Simulation summary

| formula | symmetry | theory | volume [Å³ per atom] |
|---|---|---|---|
| orthorhombic AuSn₈Sb | C222 | PBEsol | 26.7 |